Computed values

crystal  symmetry  case  functional  remark  result
α-Al2O3  R-3c  interstitial Co, net spin 0 μB at charge -1 and 1 μB at charge -2  HISS  a lower electronic state was found; such values missed their lab check  energy released on relaxing charge state -1 from the equilibrium geometry of charge state -2 to its own 3.22 eV
a-InGaZnO4 (low density, 4.75 g/cc)  -  O atom (neighbours Zn at 1.97 Å (which has 5 O), Zn at 2.02 Å (4 O), In at 2.15 Å (5 O), In at 2.23 Å (6 O)), defect-free, quenched sample 2, 1 eV broadening, energy scale calibrated to ZnO's measured peak  r²SCAN with a full core hole  such values missed their lab check; a learned potential made the glass  oxygen K-edge photoabsorption onset (defined by σ reaching 0.25 Mb) 531.40 eV; intensity-weighted mean energy of the O K-edge absorption (528–548 eV) 538.45 eV; photon energy of the 1st of 2 absorption maxima at the oxygen K edge 533.9 eV; energy of the 2nd of 2 maxima in the oxygen K-edge X-ray absorption spectrum 537.9 eV